Calculations on thermal ALD of Ir on Ir(111) from Ir(CH2CHCH2)3, then CH3CH(CH3)OH (doses: 10 Pa for 2 s then 100 Pa for 10 s, with 5 s purges) with a mean-field microkinetic model on rev-vdW-DF2 (worse than guessing on published processes) (remark: this model missed its lab check; the precursor already loosens a ligand as it lands; the model has no sink for the precursor's carbon, so any that stays limits growth; by-products leave only because the model's crowding weakens their binding; unlimited, CVD-like growth from an endless supply of gas, with solid C favoured) yield a net Ir GPC at 300 °C of 0.20 atoms/nm².

Calculations on thermal ALD of IrSi on Si-terminated IrSi(011) (axes b < a < c) from Ir(C2H4)2Cp, then Si2Cl6, then H2 (doses: 10 Pa for 2 s then 100 Pa for 10 s then 100 Pa for 10 s, with 5 s purges) with a mean-field microkinetic model on optB88-vdW//rev-vdW-DF2 (worse than guessing on published processes) (remark: this model missed its lab check; growth from the precursor alone may be false; the model has no sink for the precursor's carbon, so any that stays limits growth; no growth of IrSi; that may be false, as this functional puts deposition too far uphill) yield a net Ir GPC at 100 °C of 0.00 atoms/nm², a net Ir GPC at 200 °C of 0.011 atoms/nm² and a net Si GPC at 200 °C of 0.011 atoms/nm².